{"formula": "icosahedral boron arsenide (B6As)", "case": "nitrogen on the arsenic site (NAs)", "xc": "r2SCAN with HSE06 band edges", "luminescence band width at 300 K for capture of a hole by the defect with charge -1 [eV]": 0.48}
{"formula": "Dy2O2(SO4)", "sg": "C2/c", "case": "(20-1) surface, ending in 2 O over O, from the bulk band edges", "xc": "HSE06", "remark": "4f levels left out", "VBM depth below vacuum [eV]": 7.8}
{"formula": "HfCu2Te2S", "sg": "C2/m", "case": "niobium on the hafnium site (NbHf), in the growth that favours it most", "xc": "r2SCAN with HSE06 band edges", "defect formation energy at mid-gap [eV]": 1.10}
{"formula": "Hg2PBr", "sg": "Pmma", "xc": "HSE06", "calculated Eg (1L) [eV]": 1.59}